Task: estimate the GGA-PBEsol result for B3As2Sb [Imm2] (-2.4% biaxial strain in the (010) plane) (remark: without LO-TO splitting).
Answer: highest phonon wavenumber at q = 0 (without LO–TO splitting) 716 cm⁻¹